DFT results

compound & symmetry & theory & remark & heat of formation [eV/atom] \\
\hline
VMoS4 & C2/m & DFT-LDA & - & -1.0 \\
RbLiTa₂O₆ & #25 & r2SCAN+rVV10 & doubtful: it includes the strain energy of another functional's geometry & -2.9 \\
Hg₄SSe₂Te & #8 & DFT-LDA & - & -0.2 \\
Ba3Mg2Zr3Sb10 & Amm2 & DFT (PBE) & - & -0.5 \\